formula & space group & theory & magnetization M [Bohr magnetons per atom] \\
\hline
Ag4CuI4Br & I-4 & DFT-r2SCAN & 0.0 \\